Calculated properties

reaction Ni(CH2CHCH2)* → Ni* + CH2CHCH2* on Ni/Si-terminated NiSi(010) (axes b < a < c); RPBE//rev-vdW-DF2 (remark: this method puts whole depositions too far uphill); surface reaction energy ΔE, each adsorbate in its own cell 0.07 eV
bare rutile GeO2(110), reaction Ge(hfac)2* + Hhfac(g) → Ge(hfac)3* + H* (on O) at a top Ge atom (originally bonded to 5 O), 1.43 nm² cell; rev-vdW-DF2//r2SCAN+rVV10 (remark: not checked against measurements; a state may be metastable; crowded by its periodic images; sensitive to the slab's thickness); ligand uptake energy (negative = exothermic) -0.80 eV
wurtzite ZnO [P63mc], Li on Zn's site next to a vacancy of O, charge 0, spin 1/2, about Cs symmetry, nucleus: O with 4 Zn at 1.94 to 1.99 Å, 1.94 Å from the atom with the most spin, mean of 2 alike, the higher in isotropic coupling's size of 2 such; r2SCAN on HSE06 geometries (remark: this charge is never the stable one); electric quadrupole interaction constant eQV_zz/h of O-17 -0.76 MHz; site spin magnetisation (Voronoi-cell integration) 0.035 electrons
interstitial O at the metastable form of the coincidence interface of Si-terminated NiSi2(111) with N-terminated TiN(111), 1 solute per 0.88 nm², 7:12 surface unit cell match, twist angle 10.9°, TiN strain -2.8% and -2.8%; RPBE (remark: the same calculation in r2SCAN missed its lab check; an idealized interface, with no sites tried inside the TiN; the clean interface may be only metastable; the fracture surfaces are metastable; a lower, rearranged form on a fracture surface isn't counted; the conductor would break within itself first); Δ(2γ_int) per solute atom in the Rice-Wang model, solute on the NiSi<sub>2</sub> fracture surface (negative = embrittling) -1.39 eV
Cl-terminated Si<sub>0.5</sub>Ge<sub>0.5</sub>(100)-(2×1) (one Cl per dimer atom), one impact of a neutral 50 eV Ar atom, 55° off-normal incidence, trajectory 1.64 Å from Cl sitting 2.0 Å above the top and 1.44 Å from Cl sitting 1.9 Å above the top, 0 K substrate, depths referenced to the uppermost host atom, positive downward, negative above it; r2SCAN molecular dynamics (remark: one trajectory, not a mean); increase in potential energy at t = 26.8 fs 3.19 eV; increase in potential energy at t = 31.2 fs 4.81 eV; increase in potential energy at t = 38.9 fs 12.23 eV; increase in potential energy at t = 46.4 fs 4.40 eV; increase in potential energy at t = 63.3 fs 6.40 eV; increase in potential energy at t = 81.2 fs 11.40 eV
elementary step SiH(CH<sub>3</sub>)<sub>3</sub>* → SiH(CH<sub>3</sub>)<sub>2</sub>* + CH<sub>3</sub>* on Ru(0001) at an Cl precoverage of 5.9 nm⁻², 1.02 nm² surface supercell; harmonic transition-state theory on rev-vdW-DF2 (remark: this method missed its lab check on clean surfaces' barriers; the barrier may be too high, as the path starts above the reactants' lowest state; any barrier to entering the layer is left out; only an estimate, as no saddle converged; may be too fast, as any rise to the separated fragments isn't counted); log10(s<sub>r</sub>) at 300 °C, with s<sub>r</sub> the reactive sticking coefficient without blocking by the layer -5.9
Co [P6<sub>3</sub>/mmc, #194], interstitial He atom at a prismatic edge dislocation with b = 1/3⟨11-20⟩, 1/3⟨11-20⟩(1-100) slip system, line direction ξ = [0001], 1 defect per 8.2 Å of line length; RPBE; nearest-neighbor distance of He at the dislocation core 2.11 Å; Hirshfeld magnetic moment of He at the dislocation core 0.01 Bohr magnetons; lowest-energy site to core center distance 2.0 Å; excess Voronoi volume of its most stable site in the clean dislocation core 8.6 %
otherwise hydrogen-covered silicon (110) surface, reaction PH3(g) → PH2* + H* (dissociative adsorption) at two top atoms that face each other across a trough (bare Si and bare Si), surface cell area 1.25 nm²; r2SCAN+rVV10 (remark: not checked against measurements); adsorption energy of the reactant before it reacts (negative values mean binding) -0.97 eV; reaction energy from separated reactants to product -2.50 eV
amorphous Ga-Zn oxide (Ga:Zn = 5:1), O atom (bonded to 2 Ga and 1 Zn; 2.76 Å from the defect) at interstitial H (charge -1; as a hydroxyl; nearest metals Ga at 2.4 Å, Ga at 2.5 Å, Ga at 2.6 Å, Ga at 2.6 Å and Ga at 2.9 Å); LAK on r2SCAN geometries (remark: such values missed their lab check; a learned potential made the glass; metals trap two of the electrons; includes a lasting rearrangement of the glass); C_Q (e²qQ/h) of ¹⁷O -3.46 MHz
Ta(110) at a terrace loading of 7.3 F/nm², etch step *TaF3 + *F → TaF4(g) (the Ta is an adatom, and takes F from the terrace), surface unit cell of 1.23 nm²; RPBE//r2SCAN+rVV10 (remark: not checked against measurements); transition-state energy relative to the initial state of the path 0.10 eV; backward barrier from the adsorbed product state 0.32 eV
monoclinic ZrO<sub>2</sub>, Ta–Y defect pair (TaZr–YZr), most stable geometry for each charge state; HSEsol (remark: the supercell may bias an open shell's anisotropy; not checked against measurements); rate of change of the formation energy with equibiaxial tensile strain in (001), charge +1, Fermi level at the top of the valence band -37 meV/%; strain coefficient of the formation energy for uniaxial stress along [100], tension positive, charge state q = +1, E<sub>F</sub> = VBM 5 meV/%
H at an interstitial site in amorphous In-Ti oxide (In:Ti = 5:1 at. ratio), mean over samples, Fermi level at the conduction band minimum, against ½H<sub>2</sub>; hybrid DFT (HSE06) (remark: a learned potential made the glass; the activation energy is too high, to judge by measurements on In-Ga-Zn oxides); formation energy of the most stable site plus percolation barrier for migration, charge +1 0.25 eV
NbP [I4<sub>1</sub>md, #109], free-standing [100] NW (diameter 1.71 nm), modeled as a periodic Nb<sub>24</sub>P<sub>24</sub> cell of 48 atoms; RPBE on rescaled r2SCAN geometries; maximum atomic magnetic moment 0.60 Bohr magnetons; minimum atomic magnetic moment m<sub>min</sub> (negative when opposite to the largest moment) -0.41 Bohr magnetons; signed sum of atomic magnetic moments in the 48-atom cell 1.10 Bohr magnetons
a-InGaZnO<sub>4</sub> with OH coverage of 6.9 nm⁻², surface Ga atom (bonded to 3 O, and to O of the adsorbate; 0.9 Å below the adsorbate-free surface's top heavy atom) beside the adsorbed product of the step O-H* + O-AlMe(OiPr)* → (O)2Al(OiPr)* + CH4 (earlier: AlMe2(OiPr) monomer binds at O-H and loses Me as CH4), areal coverage of 0.86 per square nanometer; PBEsol ΔSCF on r2SCAN+rVV10 geometries (remark: its lab check passed, but had no case like this; one small patch, and a learned potential made the glass; the surface is metastable, as it has a lower form; the product may have lower forms); Ga 2p3/2 relative binding energy (substrate line set to zero) 1.02 eV
N<sub>2</sub>H<sub>4</sub>* decomposition to 2 NH<sub>2</sub>* on the (111) surface of iridium already carrying 1.9 cyclopentadienyl (Cp) groups per square nanometer, 1.61 nm² surface supercell; RPBE//rev-vdW-DF2 (remark: the layer has a lower arrangement that the search missed); E<sub>a</sub> from the adsorbed reactant 0.61 eV
TaSi2 [P6222], P migration by the interstitial mechanism, on the way P takes a site of Si and pushes that atom out; r2SCAN+rVV10 on rescaled r2SCAN geometries (remark: not checked against measurements); migration barrier for 3D diffusion without ZPE correction 0.94 eV; 3D diffusion barrier with r2SCAN zero-point correction 0.92 eV
Ag diffusion along the coincidence interface of Cu(111) with Ta-terminated trigonal Ta2N(0001), matched at 13:9 surface cells, rotated by 13.9°, Ta2N strained by -1.2% and -1.2%; RPBE (remark: the same calculation in r2SCAN missed its lab check; an idealized interface); energy change on segregation from the lowest-energy site in bulk Cu (negative if energetically favourable) -0.35 eV
the reaction (MeCp)* → cyclo[C(CH2)CHCHCHCH]* + H* on Hf/N-terminated HfN(100); rev-vdW-DF2 (remark: this method missed its lab check); E<sub>a</sub> from the adsorbed reactant 1.12 eV
oxidation by aqueous ClO⁻ of the Si-Si bond at a (100)-like SiH(OH)-Si edge site of the H-terminated Si10 cage model of silicon, 3 extra explicit H2O, [etchant] = 1 M, multistep oxidation, not the lowest path found; LC-ωPBE-D3(BJ)/SMD//B3LYP-D4 (remark: this method missed its lab check; only the oxidant's O transfer was searched, and its Cl transfer may be much faster); largest free energy barrier at 25 °C measured from the reactants or any preceding minimum 86.6 kJ/mol
hydroxylated monoclinic HfO2(-111), with 2.3 terminal OH and 2.3 bridging OH per nm², band of the O-H stretch of hydrogen-bonded OH bonded to two Hf (2 modes per cell) at the reacting site before the step O-H* + MoOCl4 → O-MoOCl3* + HCl, 1.3 nm² cell; DFT-PBEsol (remark: other bonds also changed, which the equation doesn't show); d<sub>avg</sub> of the bonds involved in the stretching mode 1.030 Å
beta-Ga2O3 [C2/m], Ca on Ga's site next to Ge on Ga's site, charge +1, spin 1/2, on the Ga site with 4 O at a mean 1.84 Å and the Ga site with 6 O at a mean 2.00 Å, about C1 symmetry, nucleus: O with 3 Ga at 1.85 to 1.96 Å, 2.74 Å from the atom with the most spin; hybrid DFT (HSE06); ¹⁷O Fermi contact term -9.19 MHz; ¹⁷O dipolar hyperfine coupling T (A∥ = a<sub>iso</sub> + 2T) -7.87 MHz; electric quadrupole interaction constant eQV_zz/h of O-17 6.84 MHz; asymmetry parameter η 0.09; site spin magnetisation (Voronoi-cell integration) 0.042 electrons; s-orbital spin population in the atom's PAW sphere 0.001 electrons
the reaction Al(acac)(CH3)* → Al(CH3)* + acac* on Al/Cu-terminated θ-CuAl2(101), acac: acetylacetonate; harmonic transition-state theory on RPBE//rev-vdW-DF2 (remark: a much lower path may exist; DFT didn't follow the whole path); lg(k<sub>fwd</sub>/s⁻¹) at 200 °C 4.8; lg(k<sub>fwd</sub>/s⁻¹) at 300 °C 6.6; lg(k<sub>fwd</sub>/s⁻¹) at 400 °C 7.9; log10 of the reverse rate constant in s⁻¹ at 300 °C, per site at unit coverages 5.6
clean (110)-oriented NiAl surface, C atom (in a molecule with no bond to the surface; bonded to 3 H and C) of intact adsorbed Pt(MeCp)Me3, areal coverage of 1.08 per square nanometer; r2SCAN ΔSCF on r2SCAN+rVV10 geometries (remark: its lab check passed, but had no case like this); C 1s core-level binding energy relative to E<sub>F</sub> (calibrated against one experimental peak) 284.86 eV
wurtzite ZnO(0001) slab between two RhAl(110) contacts held at equal potential, 8 cation planes thick, CsCl-type RhAl strained to fit the film, abrupt single-domain model, at the interface that the polarization points away from; r2SCAN+rVV10 (remark: not checked against measurements; the electrode is strained by up to 6.0%); areal density of Zn(film)–Rh(electrode) contacts 8.9 per nm²; shortest distance from a film zinc atom to an electrode rhodium atom 2.93 Å; interatomic distance averaged over Zn(film)···Rh(electrode) contacts 3.05 Å
Ni replacing Mo at the coincidence heterointerface of the tetragonal polymorph of MoSi<sub>2</sub>, (110) face, and the Ti-terminated (111) face of TiN, 1 solute per 0.71 nm², 4:9 surface unit cell match, twist angle 0.1°, TiN strain 0.9% and 0.6%; DFT-PBEsol (remark: the same calculation in r2SCAN missed its lab check; an idealized interface, with no sites tried inside the TiN; the conductor would break within itself first); Δ(2γ_int) per solute atom in the Rice-Wang model, solute on the MoSi<sub>2</sub> fracture surface (negative = embrittling) -0.59 eV
amorphous Al<sub>2</sub>O<sub>3</sub> with an amorphous HfO<sub>2</sub> overlayer, O atom (bonded to 1 H at 0.98 Å and 2 Hf at 2.17 to 2.26 Å; bonded to the added H; 2.1 Å into the amorphous HfO2 from the interface) at interstitial H (charge +1; 1.9 Å into the amorphous HfO2 from the interface) in a stack; r2SCAN ΔSCF on HSE06 geometries (remark: atoms' shifts narrowly missed their lab check; one small model of the interface; includes a wider rearrangement of the stack); O 1s core-level shift with respect to the mean binding energy in the interior of a-HfO<sub>2</sub> without the defect 1.71 eV
clean Cu(100), band of the symmetric N-C stretch of CH3 bonded to N (one mode per cell) at the reacting site after the step SiMe3(NMe2) → SiMe3* + NMe2*, 1.0 nm² supercell; DFT-PBEsol (remark: not checked against measurements; the product may have lower forms); infrared intensity per cell for polarization perpendicular to the surface 8.4 km/mol
amorphous oxide with a metal composition of In:Ga:Zn = 1:3:6, nearest metal to an H on metal at an O vacancy holding one H (charge -1; with two electrons trapped on metals); HSE06 ΔSCF on r2SCAN geometries (remark: not checked against measurements; a learned potential made the glass; most sites may ionize in a larger cell; most sites are probably less stable than at charge +1); site-to-site variation (1σ) in the Ga 2p core-level shift across the 11 sites where the atom in question is Ga 0.27 eV
low-cristobalite SiO<sub>2</sub>(101) (single-silanol coverage: 4.9 nm⁻²), band of the antisymmetric Si-O stretch of O bonded to two Si (one mode per cell) at the reacting site before the step O-SiMe3* + GaMe3 → O-GaMe2* + SiMe4 (earlier: SiMe3(NMe2) binds at O-H and loses NMe2 as HNMe2), 1.6 nm² supercell; DFT-PBEsol (remark: not checked against measurements); infrared intensity per cell for polarization perpendicular to the surface 310 km/mol
bare (101) surface of anatase TiO<sub>2</sub>, ordered monolayer of the carboxylic acid C12H25NO2 (R-COOH → RCOO* + H*, R = 11-aminoundecyl, H* on a surface anion), 3.45 × 10¹⁴ molecules/cm², 2 per cell; r2SCAN+rVV10 on rev-vdW-DF2 geometries (remark: this kind of calculation missed its lab check; such changes were mostly too negative); coating-induced vacuum level shift without band bending -1.07 eV
bare Cu2O(111), reaction TiCl4 → TiCl3* + Cl* (dissociative adsorption), 1.24 nm² surface cell; r2SCAN+rVV10 (remark: other bonds change too); TS bond length of the new Ti-O bond 1.80 Å; TS bond length of the new Cl-Cu bond 2.11 Å; TS bond length of the scissile Ti-Cl bond 3.32 Å
AlRh [Pm-3m, #221], random substitution of aluminum by magnesium, 6.1 defects per 100 lattice sites, i.e. 12% of the Al sublattice; DFT-PBEsol; typical Mg–Mg NN distance 3.38 Å; typical separation of Mg from its nearest Al neighbour 2.96 Å; typical separation of Mg from its nearest Rh neighbour 2.60 Å; typical Al–Al NN distance 2.98 Å; typical separation of Al from its nearest Rh neighbour 2.54 Å; typical Rh–Rh NN distance 2.94 Å